Calculated properties

Compound; Space group; Theory; Result
ScCa3Se4; P4/mmm, no. 123; DFT-r2SCAN; "states at the Fermi level per eV per atom of its element (Ca 3d) 0.15; states at the Fermi level per eV per atom of its element (Sc 3d) 1.53; states at the Fermi level per eV per atom of its element (Se 4p) 0.033"
Hf2S3; Cc, no. 9; DFT-r2SCAN; "states at the Fermi level per eV per atom of its element (Hf 5d) 0.84; states at the Fermi level per eV per atom of its element (S 3p) 0.099"
ZnAuPt6; P4/mmm, no. 123; DFT-r2SCAN; "states at the Fermi level per eV per atom of its element (Pt 5d) 0.92; states at the Fermi level per eV per atom of its element (Au 5d) 0.22; states at the Fermi level per eV per atom of its element (Zn 3d) 0.010"
Ga4PdRh2La; R-3m, no. 166; DFT-r2SCAN; "states at the Fermi level per eV per atom of its element (La 5d) 0.55; states at the Fermi level per eV per atom of its element (La 4f) 0.14; states at the Fermi level per eV per atom of its element (Rh 4d) 0.55; states at the Fermi level per eV per atom of its element (Pd 4d) 0.21; states at the Fermi level per eV per atom of its element (Ga 4s) 0.044; states at the Fermi level per eV per atom of its element (Ga 4p) 0.28"
GaZn2Ca4; R-3m, no. 166; DFT-r2SCAN; "states at the Fermi level per eV per atom of its element (Ca 3d) 0.66; states at the Fermi level per eV per atom of its element (Zn 3d) 0.003; states at the Fermi level per eV per atom of its element (Ga 4s) 0.056; states at the Fermi level per eV per atom of its element (Ga 4p) 0.21"
MoVTi2; F-43m, no. 216; DFT-r2SCAN; "states at the Fermi level per eV per atom of its element (Ti 3d) 1.13; states at the Fermi level per eV per atom of its element (V 3d) 1.07; states at the Fermi level per eV per atom of its element (Mo 4d) 0.64"
NbMn2Pt; P4/mmm; DFT-r2SCAN; "states at the Fermi level per eV per atom of its element (Nb 4d) 0.35; states at the Fermi level per eV per atom of its element (Mn 3d) 0.24; states at the Fermi level per eV per atom of its element (Pt 5d) 0.13"
Au2AgSr2; Immm, no. 71; DFT-r2SCAN; "states at the Fermi level per eV per atom of its element (Sr 4d) 0.57; states at the Fermi level per eV per atom of its element (Ag 4d) 0.034; states at the Fermi level per eV per atom of its element (Au 5d) 0.048"
Ga6IrLa; P4/mmm, no. 123; DFT-r2SCAN; "states at the Fermi level per eV per atom of its element (La 5d) 0.38; states at the Fermi level per eV per atom of its element (La 4f) 0.16; states at the Fermi level per eV per atom of its element (Ir 5d) 0.33; states at the Fermi level per eV per atom of its element (Ga 4s) 0.041; states at the Fermi level per eV per atom of its element (Ga 4p) 0.25"
InAu9Ag2; P4/mmm, no. 123; DFT-r2SCAN; "states at the Fermi level per eV per atom of its element (Ag 4d) 0.038; states at the Fermi level per eV per atom of its element (Au 5d) 0.092; states at the Fermi level per eV per atom of its element (In 5s) 0.15; states at the Fermi level per eV per atom of its element (In 5p) 0.42"
Ga2Ca3; Immm, no. 71; DFT-r2SCAN; "states at the Fermi level per eV per atom of its element (Ca 3d) 0.33; states at the Fermi level per eV per atom of its element (Ga 4s) 0.014; states at the Fermi level per eV per atom of its element (Ga 4p) 0.49"
NbTa10; C2/m, no. 12; DFT-r2SCAN; "states at the Fermi level per eV per atom of its element (Ta 5d) 1.05; states at the Fermi level per eV per atom of its element (Nb 4d) 1.04"